* Mg3Nb6O11 (space group P-3m1), Co substituting for Nb, 1 in 12: r2SCAN+rVV10 net spin moment of the cell 2 μB, largest spin moment on one atom 2.055 μB
* Na5BrI4 (space group I4/mmm), I-site Te (Te(I)) (site 2 of 2), 1 out of 12: GAM net spin moment of the cell 1 μB, largest spin moment on one atom 0.392 μB
* Cd3Ga2GeO8 (space group Cm), neutral Cd vacancy (V(Cd)) (site 3 of 3), calculated in a cell of 28 atoms: PBEsol net spin moment of the cell 2 μB, largest spin moment on one atom 0.331 μB
* Rb2CoNi2S4 (space group Fmmm), neutral Co on the Ni site (Co(Ni)), calculated in a cell of 36 atoms: r2SCAN net spin moment of the cell 5 μB, largest spin moment on one atom 1.069 μB
* rhombohedral BFO, Fe-site Sc (Sc(Fe)), 1 out of 8: revTPSS net spin moment of the cell 4.999 μB, largest spin moment on one atom 3.843 μB
* UWB4 (space group Cmmm), neutral W vacancy (V(W)), calculated in a cell of 24 atoms: vdW-DF-cx+SOC (remark: doubtful) net spin moment of the cell 1.216 μB
* Al8NP7 (space group P-4m2), neutral N vacancy (V(N)), calculated in a cell of 64 atoms: r2SCAN (remark: doubtful) net spin moment of the cell 0.246 μB, largest spin moment on one atom 0.013 μB
* BaTaRhO6 (space group P312), O-site Cl (Cl(O)), dopant: Cl, 16.7%: HLE17 net spin moment of the cell 1 μB, largest spin moment on one atom 0.589 μB
* CaI2 (space group R-3m), neutral Ca interstitial, 36-atom cell: PBEsol+D3 net spin moment of the cell 0.000 μB, largest spin moment on one atom 0.000 μB
* In3Ga3AlSb7 (space group Cm), neutral H interstitial, 42-atom cell: r2SCAN (remark: doubtful) net spin moment of the cell 0.500 μB, largest spin moment on one atom 0.031 μB
* CsBeBr3 (space group R3m), neutral Br vacancy, 35-atom cell: r2SCAN net spin moment of the cell 1 μB, largest spin moment on one atom 0.070 μB
* ZnTe (space group F-43m), Hf substituting for Zn, 12.5% Hf: r2SCAN net spin moment of the cell 1.969 μB, largest spin moment on one atom 0.976 μB
* TiGe3O8 (space group Pmmm), Ge-site Sb (Sb(Ge)) (site 2 of 3), 1 out of 9: LDA (remark: doubtful) net spin moment of the cell 0.000 μB, largest spin moment on one atom 0.000 μB
* fergusonite LaNbO4 (space group C2/c), Cd substituting for La, 1 in 4: r2SCAN+D3(BJ) net spin moment of the cell 1 μB, largest spin moment on one atom 0.121 μB
* TlTaF6 (space group R-3), Tl-site Cd (Cd(Tl)), 1 out of 4: PBEsol+SOC net spin moment of the cell 0.999 μB, largest spin moment on one atom 0.418 μB, largest orbital moment on one atom, in size 0.002 μB
* geikielite (magnesium metatitanate), O-site Br (Br(O)), 1 out of 24: LDA net spin moment of the cell 1 μB, largest spin moment on one atom 0.492 μB
* MgZrCo4 (space group F-43m), Mg-site Al (Al(Mg)), 1 out of 4: r2SCAN+rVV10 (remark: doubtful) net spin moment of the cell 21.71 μB
* chromium diarsenide (space group Pnn2), As-site S (S(As)), 1 out of 24: r2SCAN (remark: doubtful) net spin moment of the cell 0.027 μB, largest spin moment on one atom 2.750 μB
* W3MoSe3Te5 (space group Cm), W-site Ta (Ta(W)) (site 2 of 3), 1 out of 6: rVV10 (remark: doubtful) net spin moment of the cell 0.369 μB, largest spin moment on one atom 0.083 μB
* monoclinic HfO2 (space group P21/c), Br substituting for O (3-fold site), 1 in 16: PBEsol net spin moment of the cell 0.970 μB, largest spin moment on one atom 0.159 μB
* 24R-carborundum, Si-site Cu (Cu(Si)) (site 5 of 8), dopant: Cu, 3.12%: r2SCAN+D3(BJ)-ATM (remark: doubtful: the moment doesn't fit the electron count, so bands are partly filled on this k-mesh) net spin moment of the cell 1.625 μB, largest spin moment on one atom 0.329 μB
* 1T-platinum(IV) sulfide (space group P-3m1), Pt-site vanadium, dopant: V, 16.7%: rVV10 (remark: doubtful) net spin moment of the cell 1.064 μB
* chalcopyrite AgInS2 (space group I-42d), Co substituting for In, 1 in 8: r2SCAN (remark: doubtful: two programs disagree under PBEsol) net spin moment of the cell 3.922 μB
* molybdenum(III) iodide (space group Pmmn), neutral native Mo interstitial (Mo(i)), calculated in a cell of 32 atoms: r2SCAN+rVV10 net spin moment of the cell 0.000 μB, largest spin moment on one atom 2.287 μB